When the strontium arsenide (100) surface (space group Immm) (6.8 Å thick) is calculated with PET-OMAD-S (machine-learned potential), the surface energy per unit area is 0.71 J m-2.